Computed values

When 2H delafossite AuAlO2 is calculated with r²SCAN+rVV10, the net magnetization is 0.00 Bohr magnetons per atom. We ran DFT-r2SCAN on tetragonal Ba3Lu2O7 (I4/mmm) (remark: the magnetic order is undecided) and found that its net magnetization is 0.17 Bohr magnetons per atom. We ran DFT-r2SCAN on cubic Ta3In (Pm-3n) and found that its net magnetization is 0.00 Bohr magnetons per atom. When tetragonal CuPdO2 (P42/mmc) is calculated with DFT-r2SCAN, the net magnetization is 0.00 Bohr magnetons per atom. When cubic Al3Si (Pm-3m) is calculated with DFT-r2SCAN, the net magnetization is 0.00 Bohr magnetons per atom. We ran r²SCANh on triclinic Ag15CuCd8Si8S32 (P1) and found that its net magnetization is 0.00 Bohr magnetons per atom. When rhombohedral NaNbN2 (R-3m) is calculated with DFT-r2SCAN, the net magnetization is 0.00 Bohr magnetons per atom. We ran DFT-r2SCAN on tetragonal TmAgTe2 (remark: 4f moments left out) and found that its net magnetization is 0.00 Bohr magnetons per atom. We ran r²SCAN+rVV10 on monoclinic ZnBe2S3 (Cc) and found that its net magnetization is 0.00 Bohr magnetons per atom. We ran B3LYP on delafossite CuAlO2 (R-3m) and found that its net magnetization is 0.00 Bohr magnetons per atom. When rhombohedral perovskite BiAlO3 is calculated with r²SCAN+rVV10, the net magnetization is 0.00 Bohr magnetons per atom. We ran DFT-r2SCAN on triclinic Ag3Cu3P2S8 (P1) and found that its net magnetization is 0.00 Bohr magnetons per atom. We ran r²SCAN+rVV10 on tetragonal NaAcS2 (I41/amd) and found that its net magnetization is 0.00 Bohr magnetons per atom. When Li4Ni3V3Sb2O16 (Cm) is calculated with r²SCAN+U (remark: the magnetic order is undecided), the net magnetization is 0.04 Bohr magnetons per atom. When orthorhombic Fe2Rh5Ge (Pbam) is calculated with DFT-r2SCAN, the net magnetization is 1.25 Bohr magnetons per atom. When monoclinic Hf2Zr2N3 (C2/m) is calculated with DFT-r2SCAN, the net magnetization is 0.00 Bohr magnetons per atom. We ran DFT-r2SCAN on orthorhombic WMn2B4 (Immm) and found that its net magnetization is 0.60 Bohr magnetons per atom. When hexagonal SrPdSi (P63/mmc) is calculated with DFT-r2SCAN, the net magnetization is 0.00 Bohr magnetons per atom. When InSbSi2Te6 (P312) is calculated with r²SCAN+rVV10, the net magnetization is 0.00 Bohr magnetons per atom. When Rh2CuZn3 (Cmmm) is calculated with r²SCAN+rVV10, the net magnetization is 0.00 Bohr magnetons per atom. When orthorhombic Al16Ti7OsO40 (Fmm2) is calculated with DFT-r2SCAN (remark: the magnetic order is undecided), the net magnetization is 0.03 Bohr magnetons per atom. We ran DFT-r2SCAN on monoclinic Zn24Ga23AsO24N24 (Cm) and found that its net magnetization is 0.00 Bohr magnetons per atom. We ran r²SCAN+U on tetragonal Li24Mn3SnCl32 (I4/mmm) (remark: the magnetic order is undecided) and found that its net magnetization is 0.08 Bohr magnetons per atom. When rhombohedral MnFe6Co (R-3m) is calculated with DFT-r2SCAN, the net magnetization is 2.68 Bohr magnetons per atom. We ran DFT-HSE06 on Sr3HgGa8(SeO3)16 (P1) and found that its net magnetization is 0.00 Bohr magnetons per atom. When monoclinic Y6BiS3 (P21/m) is calculated with DFT-r2SCAN (remark: the magnetic order is undecided), the net magnetization is 0.11 Bohr magnetons per atom. We ran DFT-r2SCAN on Gd2AgAl3 (Pmm2) (remark: the magnetic order is undecided) and found that its net magnetization is 2.50 Bohr magnetons per atom. We ran r²SCAN+U+rVV10 on trigonal Cs6Mn3Cl14 (P3) (remark: the magnetic order is undecided) and found that its net magnetization is 0.57 Bohr magnetons per atom. When orthorhombic Hf2Ni2Si3 (Cmcm) is calculated with DFT-r2SCAN, the net magnetization is 0.00 Bohr magnetons per atom. We ran DFT-r2SCAN on tetragonal ordered Hg0.5Zn0.5Te (P-4m2) and found that its net magnetization is 0.00 Bohr magnetons per atom. When tetragonal LiZn2AlSe4 (I-42m) is calculated with DFT-HSE06, the net magnetization is 0.00 Bohr magnetons per atom. We ran DFT-r2SCAN on triclinic Pb15CuZr16O48 (P1) (remark: the magnetic order is undecided) and found that its net magnetization is 0.01 Bohr magnetons per atom.